* K₄Ce₃PaS₈ (R3̄m): r2SCAN+rVV10 mean Bader basin volume (K) 21.0 Å³, mean Bader basin volume (Ce) 21.0 Å³, mean Bader basin volume (Pa) 21.3 Å³, mean Bader basin volume (S) 33.9 Å³